Simulation summary

## baddeleyite-type HfO2, F–Sc defect pair (F_{O}–Sc_{Hf}), lowest-energy configuration for each charge state
HSE results
remark: not checked against measurements
formation energy relative to the unstrained crystal at -1.5% hydrostatic volume strain, defect charge 0: 3 meV
formation energy relative to the unstrained crystal at +1.5% hydrostatic volume strain, defect charge 0: -2 meV
formation enthalpy change of the defect in charge state 0 with -2% equibiaxial strain in the (001) plane: -20 meV
formation enthalpy change of the defect in charge state 0 with +2% equibiaxial strain in the (001) plane: -8 meV
formation energy relative to the unstrained crystal at -1% strain under [100] uniaxial stress, defect charge 0: 8 meV
formation energy relative to the unstrained crystal at +1% strain under [100] uniaxial stress, defect charge 0: -10 meV

## α-Al2O3, Ge–Si defect pair (Ge_{Al}–Si_{Al}), lowest-energy configuration for each charge state
HSE results
remark: not checked against measurements
shift of the defect formation energy on -1.5% hydrostatic volume change, q = -2, Fermi level pinned at the valence band maximum: 577 meV
shift of the defect formation energy on +1.5% hydrostatic volume change, q = -2, Fermi level pinned at the valence band maximum: -576 meV
ΔE_form (-2% biaxial strain, (001) plane, q = -2, EF at VBM): 1202 meV
ΔE_form (+2% biaxial strain, (001) plane, q = -2, EF at VBM): -1656 meV
strain-induced shift in formation energy for the lowest-energy defect orientation, uniaxial stress along [100], -1% strain, q = -2, EF = E_VBM: 206 meV
strain-induced shift in formation energy for the lowest-energy defect orientation, uniaxial stress along [100], +1% strain, q = -2, EF = E_VBM: -295 meV

## wurtzite GaN, Be–Ca defect pair (Be_{Ga}–Ca_{Ga}), lowest-energy configuration for each charge state
HSE results
remark: not checked against measurements
formation energy relative to the unstrained crystal at -1.5% hydrostatic volume strain, defect charge 0: 72 meV
formation energy relative to the unstrained crystal at +1.5% hydrostatic volume strain, defect charge 0: -83 meV
formation enthalpy change of the defect in charge state 0 with -2% equibiaxial strain in the (001) plane: 92 meV
formation enthalpy change of the defect in charge state 0 with +2% equibiaxial strain in the (001) plane: -225 meV
ΔE_form (-1% strain, uniaxial stress ∥ [100], q = 0, most stable orientation): -54 meV
ΔE_form (+1% strain, uniaxial stress ∥ [100], q = 0, most stable orientation): -72 meV

## ordered Hf0.5Zr0.5O2 (Pc), La–vacancy defect pair (La_{Hf}–V_{O}), alloy with ordered site occupancies, energetically preferred defect structure taken separately for each charge
HSE results
remark: the supercell may bias an open shell's anisotropy; not checked against measurements
formation energy relative to the unstrained crystal at -1.5% hydrostatic volume strain, defect charge 0: 182 meV
formation energy relative to the unstrained crystal at +1.5% hydrostatic volume strain, defect charge 0: -184 meV
formation enthalpy change of the defect in charge state 0 with -2% equibiaxial strain in the (001) plane: 279 meV
formation enthalpy change of the defect in charge state 0 with +2% equibiaxial strain in the (001) plane: -310 meV
formation energy relative to the unstrained crystal at -1% strain under [100] uniaxial stress, defect charge 0: 52 meV
formation energy relative to the unstrained crystal at +1% strain under [100] uniaxial stress, defect charge 0: -54 meV

## monoclinic ZrO2 (P21/c), N–N defect pair (N_{O}–N_{O}), lowest-energy configuration for each charge state
HSE results
remark: the supercell may bias an open shell's anisotropy; not checked against measurements
shift of the defect formation energy on -1.5% hydrostatic volume change, q = +3, Fermi level pinned at the valence band maximum: 76 meV
shift of the defect formation energy on +1.5% hydrostatic volume change, q = +3, Fermi level pinned at the valence band maximum: -133 meV
ΔE_form (-2% biaxial strain, (001) plane, q = +3, EF at VBM): -127 meV
ΔE_form (+2% biaxial strain, (001) plane, q = +3, EF at VBM): -86 meV
strain-induced shift in formation energy for charge state q = +3 with EF at the valence band maximum, uniaxial stress along [100], ε = -1%: -36 meV
strain-induced shift in formation energy for charge state q = +3 with EF at the valence band maximum, uniaxial stress along [100], ε = +1%: 20 meV

## beta-Ga2O3, Zn–Zn defect pair (Zn_{Ga}–Zn_{Ga}), lowest-energy configuration for each charge state
HSE results
remark: the supercell may bias an open shell's anisotropy; not checked against measurements
shift of the defect formation energy on -1.5% hydrostatic volume change, q = -1, Fermi level pinned at the valence band maximum: 116 meV
shift of the defect formation energy on +1.5% hydrostatic volume change, q = -1, Fermi level pinned at the valence band maximum: -118 meV
ΔE_form (-2% biaxial strain, (001) plane, q = -1, EF at VBM): 192 meV
ΔE_form (+2% biaxial strain, (001) plane, q = -1, EF at VBM): -363 meV
strain-induced shift in formation energy for charge state q = -1 with EF at the valence band maximum, uniaxial stress along [100], ε = -1%: 52 meV
strain-induced shift in formation energy for charge state q = -1 with EF at the valence band maximum, uniaxial stress along [100], ε = +1%: -57 meV

## 4H-SiC, Mg–Mg defect pair (Mg_{Si}–Mg_{Si}), lowest-energy configuration for each charge state
HSE results
remark: the spin is unsure; not checked against measurements
formation energy relative to the unstrained crystal at -1.5% hydrostatic volume strain, defect charge 0: 328 meV
formation energy relative to the unstrained crystal at +1.5% hydrostatic volume strain, defect charge 0: -327 meV
formation enthalpy change of the defect in charge state 0 with -2% equibiaxial strain in the (001) plane: 799 meV
formation enthalpy change of the defect in charge state 0 with +2% equibiaxial strain in the (001) plane: -912 meV
ΔE_form (-1% strain, uniaxial stress ∥ [100], q = 0, most stable orientation): 138 meV
ΔE_form (+1% strain, uniaxial stress ∥ [100], q = 0, most stable orientation): -209 meV

## α-quartz SiO2 (P3221), Hf–vacancy defect pair (Hf_{Si}–V_{Si}), lowest-energy configuration for each charge state
HSE results
remark: depends on the cell's size; not checked against measurements
formation energy relative to the unstrained crystal at -1.5% hydrostatic volume strain, defect charge 0: 5 meV
formation energy relative to the unstrained crystal at +1.5% hydrostatic volume strain, defect charge 0: -6 meV
formation enthalpy change of the defect in charge state 0 with -2% equibiaxial strain in the (001) plane: 103 meV
ΔE_form (-1% strain, uniaxial stress ∥ [100], q = 0, most stable orientation): 11 meV
ΔE_form (+1% strain, uniaxial stress ∥ [100], q = 0, most stable orientation): -61 meV

## HfSiO4 (I41/amd), La on Hf's site next to a vacancy of O, in its lowest form at each charge
HSE results
remark: not checked against measurements
shift of the defect formation energy on -1.5% hydrostatic volume change, q = -1, Fermi level pinned at the valence band maximum: 265 meV
shift of the defect formation energy on +1.5% hydrostatic volume change, q = -1, Fermi level pinned at the valence band maximum: -270 meV
ΔE_form (-2% biaxial strain, (001) plane, q = -1, EF at VBM): 447 meV
ΔE_form (+2% biaxial strain, (001) plane, q = -1, EF at VBM): -460 meV
strain-induced shift in formation energy for the lowest-energy defect orientation, uniaxial stress along [100], -1% strain, q = -1, EF = E_VBM: 77 meV
strain-induced shift in formation energy for the lowest-energy defect orientation, uniaxial stress along [100], +1% strain, q = -1, EF = E_VBM: -136 meV

## Ge-I, substitutional Os dopant (Os_{Ge}), lowest-energy configuration for each charge state
HSE results
remark: a charge isn't stable at this strain
shift of the defect formation energy on -1.5% hydrostatic volume change, q = -1, Fermi level pinned at the valence band maximum: -12 meV
shift of the defect formation energy on +1.5% hydrostatic volume change, q = -1, Fermi level pinned at the valence band maximum: 11 meV
strain-induced change in formation energy of the defect in charge state -1 with the Fermi level at the valence band maximum, most favourable orientation, (001) biaxial strain of +2%: -224 meV
strain-induced shift in formation energy for the lowest-energy defect orientation, uniaxial stress along [110], -1% strain, q = -1, EF = E_VBM: -93 meV
strain-induced shift in formation energy for the lowest-energy defect orientation, uniaxial stress along [110], +1% strain, q = -1, EF = E_VBM: -86 meV

## c-Si, Zn–F defect pair (Zn_{Si}–F_{i}), lowest-energy configuration for each charge state
HSE results
remark: the spin is unsure
shift of the defect formation energy on -1.5% hydrostatic volume change, q = +1, Fermi level pinned at the valence band maximum: 153 meV
shift of the defect formation energy on +1.5% hydrostatic volume change, q = +1, Fermi level pinned at the valence band maximum: -151 meV
strain-induced shift in formation energy for the lowest-energy defect orientation, uniaxial stress along [110], +1% strain, q = +1, EF = E_VBM: -71 meV